When V2CAs (#194) is calculated with PBE0, the formation energy is -0.63 eV/atom. When VCr2Ga intermetallic (#131) is calculated with r2SCAN meta-GGA, the formation energy is -0.09 eV/atom. When orthorhombic ZnSb is calculated with optB88-vdW, the formation energy is -0.04 eV/atom. In experiments on it, the formation enthalpy is -19 kJ/mol (rhombic, 298 K). We ran r2SCAN meta-GGA on Sr6ON2F3 (#12) and found that its formation energy is -2.34 eV/atom. We ran r2SCAN+rVV10 on Y2OCl2 (C2/m) and found that its formation energy is -2.82 eV/atom. When BaTe2 (C2/m) is calculated with r2SCAN+rVV10, the formation energy is -1.36 eV/atom. We ran r2SCAN+U on MoOF2 (I4/m) and found that its formation energy is -2.47 eV/atom. We ran r2SCAN+rVV10 on pilsenite (Bi4Te3) (R-3m) and found that its formation energy is -0.19 eV/atom. We ran r2SCAN+rVV10 on PaNa2GeSe4 (#10) and found that its formation energy is -1.20 eV/atom. We ran revTPSS on InSb2S4Cl (#12) and found that its formation energy is -0.51 eV/atom. We ran revTPSS on LaAgSb2 (lanthanum silver antimonide) (#129) and found that its formation energy is -0.81 eV/atom. When Ba6AgBi2I3 (barium silver bismuth iodide) (#12) is calculated with r2SCAN+rVV10, the formation energy is -1.33 eV/atom.